Calculated properties

NbMo2SnS8 (P-6m2), neutral vacancy on the Mo sublattice, 36-atom supercell, referenced to the pure elements; DFT-PBE (remark: doubtful: it includes the strain energy of another functional's geometry); formation energy 6.04 eV
MgAg6Cl8 (Fm-3m), neutral vacancy on the Ag sublattice, 30-atom supercell, referenced to the pure elements; SevenNet-0 (machine-learned potential); formation energy -0.05 eV
Pb2ZrTiO6 (Amm2), neutral vacancy on the O sublattice (next to 2 Ti), 30-atom supercell, referenced to the pure elements; DFT-PBE; formation energy 4.42 eV
TeSe (C2), neutral interstitial O atom, 36-atom supercell, Se-rich conditions; PBE+D3 (remark: doubtful: it includes the strain energy of another functional's geometry); formation energy -0.24 eV
ScCuSi (P31m), neutral antisite Cu on the Sc sublattice, 27-atom supercell, referenced to the pure elements; DFT (LDA) (remark: doubtful: it includes the strain energy of another functional's geometry); formation energy 2.94 eV
RbLaAu4O8 (I-4), neutral vacancy on the O sublattice (site 2 of 2), 28-atom supercell, referenced to the pure elements; MACE-MPA-0 (machine-learned potential); formation energy 1.87 eV
B1 LiCl, neutral vacancy on the Cl sublattice, 32-atom supercell, Li-rich conditions; PBE+D3 (remark: doubtful: it includes the strain energy of another functional's geometry); formation energy 1.01 eV
beta-cristobalite SiO2 (I-42d), neutral vacancy on the O sublattice, 24-atom supercell, O-rich conditions; DFT-r2SCAN (remark: doubtful); formation energy 5.53 eV
Ti3C2Si MAX phase, neutral antisite C on the Si sublattice, 48-atom supercell, referenced to the pure elements; DFT-r2SCAN (remark: doubtful: it includes the strain energy of another functional's geometry); formation energy 2.55 eV
WSSe (Pm), neutral Se vacancy (site 2 of 4), 24-atom cell, from the pure elements; DFT-PBE (remark: doubtful: it includes the strain energy of another functional's geometry); formation energy 2.76 eV
MnBi2Te4 (R-3m), neutral vacancy on the Te sublattice (next to 3 Bi), 28-atom supercell, referenced to the pure elements; PBE+D3(BJ); formation energy 1.52 eV
ZrTi2N3 (I4/mmm), neutral vacancy on the Zr sublattice, 30-atom supercell, referenced to the pure elements; DFT-PBEsol; formation energy 3.67 eV
Hf3ZrO8 (Amm2), neutral vacancy on the O sublattice (site 4 of 6), 24-atom supercell, referenced to the pure elements; DFT-PBE; formation energy 5.91 eV
pyrite-type GeO2, neutral interstitial O, 24-atom supercell, O-rich conditions; PBE+D3(BJ) (remark: doubtful: it includes the strain energy of another functional's geometry); formation energy 4.64 eV
MoReS2Te2 (Imm2), neutral vacancy on the Te sublattice (next to 1 Mo and 2 Re), 24-atom supercell, referenced to the pure elements; DFT-r2SCAN; formation energy 2.13 eV
Mg4CdZnO6 (P2/m), neutral O vacancy (site 2 of 4), 24-atom cell, from the pure elements; MACE-MPA-0 (machine-learned potential); formation energy 4.66 eV
MgAl2 (I4/mmm), neutral vacancy on the Al sublattice, 27-atom supercell, Mg-rich conditions; DFT-PBEsol (remark: doubtful: it includes the strain energy of another functional's geometry); formation energy 0.83 eV
Co4GeSi3 (R3), neutral Co vacancy (next to 6 Co, 1 Ge and 6 Si), 32-atom cell, from the pure elements; PET-OMat-S (machine-learned potential); formation energy 1.39 eV
2H-AlN, neutral interstitial O atom, 36-atom supercell, N-rich conditions; DFT-PBE (remark: doubtful: it includes the strain energy of another functional's geometry); formation energy 1.76 eV
TaNbGa6 (C2/m), neutral H interstitial, 24-atom cell, from the pure elements; MACE-MPA-0 (machine-learned potential); formation energy 0.64 eV
In2GaN3 (P3m1), neutral vacancy on the N sublattice (site 5 of 6), 36-atom supercell, referenced to the pure elements; DFT-PBEsol; formation energy 1.44 eV
Si5C3 (P-43m), neutral C vacancy, 32-atom cell, C-rich; r2SCAN+rVV10 (remark: doubtful: it includes the strain energy of another functional's geometry); formation energy -0.25 eV
BaIn2SiGe (I4mm), neutral antisite Ba on the In sublattice, 25-atom supercell, referenced to the pure elements; DFT-PBEsol (remark: doubtful); formation energy 0.04 eV
GeSb2Se2Te2 (R3m), neutral Se-on-Sb antisite (next to 3 Sb and 3 Se), 28-atom cell, from the pure elements; rev-vdW-DF2; formation energy 0.16 eV